DFT results

compound & system & method & remark & kinematic minimum of the He ion energy for producing the threshold recoil [eV] & kinematic minimum of the Ne ion energy for producing the threshold recoil [eV] & kinematic minimum of the Ar ion energy for producing the threshold recoil [eV] & kinematic minimum of the Kr ion energy for producing the threshold recoil [eV] & kinematic minimum of the Xe ion energy for producing the threshold recoil [eV] & knock-on threshold (incident electron energy) [keV] \\
\hline
monoclinic HfO2(-111) with a hydroxylated surface of 2.3 μ1-OH and 2.3 bridging OH per nm², in which 3.1 OH per nm² were replaced by F & recoil ejection of F from the surface, F bonded to 2 Hf atoms of the slab and 0.81 Å lower than the highest atom, initial velocity along the outward normal, 1.31 nm² supercell, T = 0 K & r2SCAN molecular dynamics & not checked against measurements; it probably comes clear as an ion, and the cost of making it neutral is counted; from the kinematics of one elastic head-on hit from behind, so not a sputtering threshold & 13.6 & 7.80 & 8.92 & 12.9 & 17.6 & 63.5 \\
initially clean W(110) with 10.6 H atoms added per nm² & recoil ejection of W from the surface, W kicked along the outward surface normal, bonded to the surface by 10 W-W and 3 W-H bonds, 1.06 Å beneath the topmost atom, 0.85 nm² supercell, T = 0 K & r2SCAN molecular dynamics & this method missed its lab check on differences between elements' cohesive energies; the free atom's calculated spin isn't the real one's; it probably has to squeeze past another atom; from the kinematics of one elastic head-on hit from behind, so not a sputtering threshold & 133 & 31.2 & 19.0 & 12.9 & 11.4 & 591 \\